[DD-PBE0 on HSE06 geometries] hexagonal La2O3 (space group P-3m1, No. 164), Hf_La-O_i, charge +2, spin 1/2, about C1 symmetry, nucleus: O with 1 O at 1.44 Å, 1 Hf at 2.27 Å and 3 La at 2.46 to 3.14 Å, part of the defect, 4.08 Å from the atom with the most spin: isotropic ¹⁷O HFCC = -0.22 MHz, anisotropic part b of the ¹⁷O hyperfine interaction (A∥ = a_iso + 2b) = -0.71 MHz, e²qQ/h for ¹⁷O = -17.6 MHz, integrated spin magnetization in the atom's Voronoi volume = 0.003 electrons
[HSE06] monoclinic ZrO2 (space group P21/c), N on O's site next to Si on Zr's site, charge 0, spin 1/2, on the O site with 4 Zr at a mean 2.21 Å, about C1 symmetry, nucleus: O with 3 Zr at 2.04 to 2.12 Å, 2.64 Å from the atom with the most spin (remark: this charge is never the stable one): isotropic ¹⁷O HFCC = -3.04 MHz, anisotropic part b of the ¹⁷O hyperfine interaction (A∥ = a_iso + 2b) = -1.86 MHz, e²qQ/h for ¹⁷O = -1.16 MHz, EFG asymmetry parameter η = 0.61, integrated spin magnetization in the atom's Voronoi volume = 0.009 electrons, p contribution to the site's PAW-sphere spin magnetisation = 0.008 electrons
[DD-PBE0 on HSE06 geometries] rutile (TiO2), Ir_Ti, charge +2, spin 3/2, about D2h symmetry, nucleus: O with 1 Ir at 1.90 Å and 2 Ti at 2.06 Å, 1.9 Å from the atom with the most spin, mean of 4 alike: isotropic ¹⁷O HFCC = -4.86 MHz, anisotropic part b of the ¹⁷O hyperfine interaction (A∥ = a_iso + 2b) = 7.39 MHz, e²qQ/h for ¹⁷O = -3.72 MHz, integrated spin magnetization in the atom's Voronoi volume = 0.261 electrons
[PBEsol on HSE06 geometries] zincite (ZnO), Mo_Zn, charge +2, spin 1, about C3v symmetry, nucleus: O with 3 Zn at 2.03 Å and 1 Mo at 2.08 Å, 2.08 Å from the atom with the most spin: isotropic ¹⁷O HFCC = 0.78 MHz, anisotropic part b of the ¹⁷O hyperfine interaction (A∥ = a_iso + 2b) = 2.91 MHz, e²qQ/h for ¹⁷O = -0.77 MHz, integrated spin magnetization in the atom's Voronoi volume = 0.088 electrons
[DD-PBE0 on HSE06 geometries] HfZrO4 (space group Pc), Al on Hf's site next to interstitial H, polar orthorhombic phase, Hf and Zr in alternate (001) planes, charge +1, spin 1/2, about C1 symmetry, nucleus: O with 1 H at 0.98 Å, 1 Al at 1.94 Å, 1 Zr at 2.43 Å and 1 Hf at 2.59 Å, 2.48 Å from the atom with the most spin (remark: a lower, rearranged state exists): isotropic ¹⁷O HFCC = -22.1 MHz, anisotropic part b of the ¹⁷O hyperfine interaction (A∥ = a_iso + 2b) = -12.3 MHz, e²qQ/h for ¹⁷O = -4.73 MHz, integrated spin magnetization in the atom's Voronoi volume = 0.064 electrons
[PBEsol on HSE06 geometries] alpha-Al2O3 (space group R-3c, No. 167), Ge_Al-N_O, charge +1, spin 1/2, about C1 symmetry, nucleus: O with 4 Al at 1.85 to 1.99 Å, 2.73 Å from the atom with the most spin: isotropic ¹⁷O HFCC = -0.82 MHz, anisotropic part b of the ¹⁷O hyperfine interaction (A∥ = a_iso + 2b) = -3.35 MHz, e²qQ/h for ¹⁷O = 2.18 MHz, integrated spin magnetization in the atom's Voronoi volume = 0.018 electrons
[PBEsol on HSE06 geometries] ZrSiO4 (space group I41/amd), interstitial H, charge 0, spin 1/2, about C1 symmetry, nucleus: O with 1 H at 0.99 Å, 1 Si at 1.69 Å and 2 Zr at 2.32 to 2.46 Å, 2.32 Å from the atom with the most spin (remark: this charge is never the stable one): isotropic ¹⁷O HFCC = 3.27 MHz, anisotropic part b of the ¹⁷O hyperfine interaction (A∥ = a_iso + 2b) = -0.98 MHz, e²qQ/h for ¹⁷O = -5.32 MHz, integrated spin magnetization in the atom's Voronoi volume = 0.022 electrons
[HSE06] cubic Y2O3 (space group Ia-3), Ca on Y's site next to interstitial H, charge -1, spin 1/2, on the Y site with 6 O at a mean 2.28 Å, about C1 symmetry, nucleus: O with 4 Y at 2.26 to 2.31 Å and 1 H at 2.50 Å, 2.5 Å from the atom with the most spin (remark: this charge is never the stable one): isotropic ¹⁷O HFCC = -15.0 MHz, anisotropic part b of the ¹⁷O hyperfine interaction (A∥ = a_iso + 2b) = -8.68 MHz, e²qQ/h for ¹⁷O = -0.81 MHz, EFG asymmetry parameter η = 0.85, integrated spin magnetization in the atom's Voronoi volume = 0.049 electrons, atomic s spin population ρ_s (PAW sphere) = 0.002 electrons